DFT results

Compound, Space group, Theory, Result, experimental value
orthorhombic RbAuIn₂, #63, r²SCAN+rVV10, theoretical density 7.17 g/cm^3; formation energy ΔEcp relative to the most competing phases 9 meV/atom; cohesive energy 2.78 eV/atom; DOS at the Fermi level 0.48 per eV per atom, -
rhombohedral K₂Sn₂O₃, #166, r2SCAN, theoretical density 4.05 g/cm^3; formation energy ΔEcp relative to the most competing phases 5 meV/atom; cohesive energy 3.98 eV/atom, density = 3.98 g/cm³ (rhombohedral)
NbFeRh2, I4/mmm, r2SCAN, theoretical density 10.21 g/cm^3; cohesive energy 5.88 eV/atom; DOS at the Fermi level 0.453 per eV per atom, -
orthorhombic Ce₂ReN₃, #71, r2SCAN, theoretical density 10.00 g/cm^3; formation energy ΔEcp relative to the most competing phases -24 meV/atom; cohesive energy 6.30 eV/atom; DOS at the Fermi level 0.56 per eV per atom, -